Computed values

We ran r²SCAN+rVV10 on a homoepitaxial Mo adatom on Mo(110) under 1.5% biaxial tensile strain (remark: not checked against measurements) and found that its hopping diffusion barrier in the easiest direction is 0.592 eV. When Ru/Cu(111) (single Ru adatom, 0.25 ML I) is calculated with DFT (PBEsol) (remark: not checked against measurements; the adatom is metastable, as it's lower once it enters or rearranges the surface; functionals disagree on its spin; the added element's arrangement is assumed), the hopping diffusion barrier in the easiest direction is 0.216 eV. When an adsorbed Mo monomer on a pseudomorphic Ta double layer on W(110) is calculated with RPBE (remark: not checked against measurements; the added element's arrangement is assumed), the hopping diffusion barrier in the easiest direction is 0.495 eV. We ran RPBE on an individual Pd atom on the (0001) surface of Co (remark: the same calculation in r2SCAN+rVV10 missed its lab check on barriers) and found that its hopping diffusion barrier in the easiest direction is 0.101 eV. When a single W adatom on the Ru(0001) surface whose outermost layer is one-quarter Si is calculated with r²SCAN+rVV10 (remark: not checked against measurements; the slab's magnetism may be an artefact; the added element's arrangement is assumed), the hopping diffusion barrier in the easiest direction is 0.635 eV and the barrier for exchange with a surface atom is 0.692 eV. When a single Co adatom on the Ta(110) surface whose outermost layer is one-quarter Al is calculated with RPBE (remark: not checked against measurements; the added element's arrangement is assumed), the hopping diffusion barrier in the easiest direction is 0.852 eV and the barrier for exchange with a surface atom is 0.959 eV. When an adsorbed Mo monomer on a pseudomorphic Ru double layer on Ir(111) is calculated with DFT (PBEsol) (remark: not checked against measurements; the added element's arrangement is assumed), the hopping diffusion barrier in the easiest direction is 0.581 eV. We ran rev-vdW-DF2 on a single C adatom on bare TiN(100) (remark: the same calculation in r2SCAN+rVV10 missed its lab check on barriers) and found that its hopping diffusion barrier in the easiest direction is 1.383 eV. When an individual Cu atom on the (111) surface of Rh is calculated with DFT (PBEsol) (remark: the same calculation in r2SCAN+rVV10 missed its lab check on barriers), the hopping diffusion barrier in the easiest direction is 0.121 eV. When an individual N atom on the (111) surface of Ni is calculated with RPBE (remark: the same calculation in r2SCAN+rVV10 missed its lab check on barriers), the hopping diffusion barrier in the easiest direction is 0.538 eV. When an individual Si atom on the (111) surface of Al is calculated with DFT (PBEsol) (remark: the same calculation in r2SCAN+rVV10 missed its lab check on barriers), the hopping diffusion barrier in the easiest direction is 0.030 eV.